AlWReO₈ (P3m1) | r2SCAN+rVV10 | net magnetic moment μ 0.00 μ_B/atom
Dy₂RhAu (Fm3̄m) | DFT (r2SCAN) (remark: 4f moments left out) | net magnetic moment μ 0.00 μ_B/atom
ScF₃ (Cmmm) | r2SCAN+rVV10 | net magnetic moment μ 0.00 μ_B/atom
Mn2TcF6 (P-31m) | r2SCAN+U | net magnetic moment μ 0.56 μ_B/atom
MgMn₂P₂ (P4̄m2) | r2SCAN+rVV10 | net magnetic moment μ 0.00 μ_B/atom
RbLaTc₂O₆ (Pmma) | DFT (r2SCAN) | net magnetic moment μ 0.00 μ_B/atom
Ba₂SrF₆ (P3̄m1) | DFT (r2SCAN) | net magnetic moment μ 0.00 μ_B/atom
Cu2Ga4Te7 (C2) | DFT (r2SCAN) | net magnetic moment μ 0.00 μ_B/atom